Simulation summary

| crystal | functional | d(Si–C) at the transition state for the bond being cleaved [Å] | TS imaginary mode frequency with a frozen slab (absolute value) [cm⁻¹] | total net Bader charge of the adsorbed species in the TS geometry [e] | ΔE_ZPE‡ for the forward reaction [eV] |
|---|---|---|---|---|---|
| dissociation of adsorbed cyclo[CH(SiCl3)CHCHCHCH] into adsorbed Cp and SiCl3 on the Si-terminated HfSi(210) surface (lattice parameters b < c < a) | rev-vdW-DF2 | 2.24 | 163 | -1.02 | -0.02 |
| splitting of SiF(CH3)2* into co-products SiFCH3* and CH3* on the (111) face of platinum | rev-vdW-DF2 | 2.01 | 88 | 0.66 | -0.03 |